Simulation summary

Formula & Symmetry & Case & Functional & Remark & Result \\
\hline
clean β-Ga2O3(010) surface & - & Cl atom (bonded to Ga of the surface) of reacted AlCl3 (split into AlCl2 (on Ga and O) and Cl (on Ga)), adsorbed at a surface density of 0.73 × 10¹⁴ per cm² & r²SCAN on r²SCAN+rVV10 geometries & the surface is metastable, as it has a lower form; other products may be lower & ground-state partial charge on Cl from Bader analysis -0.58 e; QTAIM charge of Cl in the presence of the core hole, including the hole's charge 0.12 e; adsorbate Bader electron gain in the core-hole state (overstates charge transfer) 0.28 \\
clean Cu(111) surface & - & Cl atom (in Cl4W; bonded to W, and to Cu of the surface; one of 3 alike) of the adsorbed product of the step WCl5 → WCl4* + Cl*, adsorbed at a surface density of 1.14 × 10¹⁴ per cm² & r²SCAN on r²SCAN+rVV10 geometries & may be in another magnetic state; the product may have lower forms & ground-state partial charge on Cl from Bader analysis -0.54 e; QTAIM charge of Cl in the presence of the core hole, including the hole's charge -0.02 e; adsorbate Bader electron gain in the core-hole state (overstates charge transfer) 0.79 \\
Mo(110), with half a layer of O in threefold hollows (2×1) & - & Cl atom (bonded to 3 Mo of the surface) of the adsorbed product of the step MoO2Cl2 → MoO2Cl* + Cl*, coverage 0.89 per nm² & r²SCAN on r²SCAN+rVV10 geometries & the product may have lower forms & ground-state partial charge on Cl from Bader analysis -0.53 e; QTAIM charge of Cl in the presence of the core hole, including the hole's charge -0.02 e; adsorbate Bader electron gain in the core-hole state (overstates charge transfer) 0.55 \\
fluorinated (-111) facet of m-HfO2 (θ_F = 18.3 nm⁻²) & - & Cl atom (bonded to Al, and to Hf of the surface) of intact adsorbed AlMe2Cl, adsorbed at a surface density of 0.76 × 10¹⁴ per cm² & r²SCAN on r²SCAN+rVV10 geometries & the surface is metastable, as it has a lower form; a bond of the surface opens & ground-state partial charge on Cl from Bader analysis -0.74 e; QTAIM charge of Cl in the presence of the core hole, including the hole's charge 0.00 e; adsorbate Bader electron gain in the core-hole state (overstates charge transfer) 0.17 \\
clean Ir(111) surface & - & Cl atom (bonded to W, and to Ir of the surface; one of 4 alike) of intact adsorbed WCl6, adsorbed at a surface density of 0.98 × 10¹⁴ per cm² & r²SCAN on r²SCAN+rVV10 geometries & at best metastable, as a reacted form is lower & ground-state partial charge on Cl from Bader analysis -0.40 e; QTAIM charge of Cl in the presence of the core hole, including the hole's charge 0.03 e; adsorbate Bader electron gain in the core-hole state (overstates charge transfer) 0.73; range of initial-state Cl 2p3/2 core-level shifts among like atoms (max − min) 0.06 eV \\
2H-MoS2 & P63/mmc & C on S's site next to Cl on S's site, 2H polytype, at the measured lattice, charge -1, atom: Cl with 3 Mo at 2.56 Å, 1 C at 2.81 Å and 8 S at 3.19 to 3.30 Å, part of the defect & r2SCAN meta-GGA & - & ground-state q_Bader(Cl) -0.52 e \\
4H-silicon carbide & - & chlorine incorporated on the carbon sublattice next to phosphorus incorporated on the silicon sublattice, 4H polytype, charge +2, on the C site with 4 Si at 1.89 Å and the Si site with 4 C at 1.89 to 1.90 Å, atom: Cl with 3 Si at 2.24 to 2.28 Å and 1 P at 2.74 Å, part of the defect & r2SCAN meta-GGA & - & ground-state q_Bader(Cl) -0.89 e \\